First-principles data

formula & space group & case & theory & remark & result \\
\hline
interstitial Mo in amorphous Al$_2$SiO$_5$ & - & in the +2 charge state, mean over the most stable site of each cell & r2SCAN meta-GGA & a learned potential made the glass & Mo Bader charge 1.45 e; total spin magnetic moment 4 μB \\
interstitial Mo in amorphous TiSi$_2$O$_6$ & - & q = +2, mean over supercells & r2SCAN meta-GGA & a learned potential made the glass & QTAIM charge of Mo at the start of migration 1.88 e; M$_{tot}$ (initial state of migration) 2 μB; distance from Mo to its nearest atom at the start of migration 2.00 Å; glass strain energy at the initial minimum of the migration path 4.44 eV \\
clean (111) surface of palladium & - & Mo atom (bonded to 6 C, and to Pd of the surface) of intact adsorbed Mo(CO)6, θ = 0.95 nm⁻² & r2SCAN on r2SCAN+rVV10 geometries & at best metastable, as a reacted form is lower & Bader effective charge of molybdenum in the ground state 1.36 e; final-state Bader charge of Mo, including the core-hole charge 1.01 e; core-hole-induced increase in the adsorbate's Bader electron count (overestimates CT) 0.94 \\
bare Ir(111) & - & Mo atom (in Cl4Mo; bonded to 4 Cl, and to 2 Ir of the surface) of the adsorbed product of the step MoCl5 → MoCl4* + Cl*, coverage 0.98 per nm² & r2SCAN on r2SCAN+rVV10 geometries & the product may have lower forms & Bader effective charge of molybdenum in the ground state 1.58 e; final-state Bader charge of Mo, including the core-hole charge 1.20 e; m$_{spin}$ at the Mo site (ground state) 0.98 μB; local spin magnetic moment on Mo in the core-hole state 1.57 μB; core-hole-induced increase in the adsorbate's Bader electron count (overestimates CT) 1.18 \\
N6 Ta5 & P6$_3$/mcm & tantalum-site molybdenum, most favorable crystallographically distinct site & r2SCAN meta-GGA & - & net Bader charge of molybdenum 1.31 e; local magnetic moment on Mo 0 μB; relaxation volume ΔV$_{rel}$ 0.9 Å3; d$_{min}$(Mo-N) 2.20 Å; d$_{min}$(Mo-Ta) 2.75 Å \\
bare Ge(100), with buckled dimers (p(2×2)) & - & Mo atom (in MoO2; bonded to 2 O, and to 2 Ge of the surface) of the adsorbed product of the step MoO2Cl* → MoO2* + Cl* (earlier: MoO2Cl2 dissociates at its bond to Cl), coverage 0.78 per nm² & r2SCAN on r2SCAN+rVV10 geometries & the product may have lower forms; less sure, as electrons probably drifted into a level that the hole pulls down & final-state Bader charge of Mo, including the core-hole charge 1.18 e; core-hole-induced increase in the adsorbate's Bader electron count (overestimates CT) 0.93 \\
clean (110) surface of molybdenum & - & surface Mo atom (bonded to 10 Mo, and to W of the adsorbate; level with the adsorbate-free surface's top heavy atom) beside intact adsorbed W(NtBu)2(NMe2)2, θ = 0.65 nm⁻² & r2SCAN on r2SCAN+rVV10 geometries & partly dissociated, with a bond stretched by over 18%; at best metastable, as a reacted form is lower & Bader effective charge of molybdenum in the ground state 0.01 e; final-state Bader charge of Mo, including the core-hole charge -0.47 e \\
hydroxylated bixbyite Y$_2$O$_3$(111) surface with 3.1 bridging OH groups per nm² & - & Mo atom (in ClMoO2; bonded to 2 O and Cl, and to 2 O of the surface) of reacted MoO2Cl2 (split into ClMoO2 (on O and Y) and Cl (on Y)), θ = 0.52 nm⁻² & r2SCAN on r2SCAN+rVV10 geometries & other products may be lower; less sure, as electrons probably drifted into a level that the hole pulls down & final-state Bader charge of Mo, including the core-hole charge 2.28 e; core-hole-induced increase in the adsorbate's Bader electron count (overestimates CT) 0.64 \\
an extra Mo atom in amorphous CaMgSi2O6 & - & charge +4, mean over cells' lowest sites & r2SCAN meta-GGA & a learned potential made the glass & Mo Bader charge 2.31 e; total spin magnetic moment 2 μB \\
bare (110) surface of rutile TiO$_2$ & - & Mo atom (in F4Mo; bonded to 4 F, and to 2 O of the surface) of reacted MoF6 (split into F4MoO (with O from the slab, on O and Ti) and 2 × F (on Ti)), θ = 0.87 nm⁻² & r2SCAN on r2SCAN+rVV10 geometries & other products may be lower & Bader effective charge of molybdenum in the ground state 2.96 e \\
surface-hydroxylated (0001) α-Al$_2$O$_3$ (areal density of bridging OH = 15.3 nm⁻²) & - & Mo atom (in a molecule with no bond to the surface; bonded to 4 N) of intact adsorbed Mo(NtBu)2(NMe2)2, θ = 0.73 nm⁻² & r2SCAN on r2SCAN+rVV10 geometries & - & Bader effective charge of molybdenum in the ground state 2.22 e; final-state Bader charge of Mo, including the core-hole charge 1.87 e; core-hole-induced increase in the adsorbate's Bader electron count (overestimates CT) 0.06 \\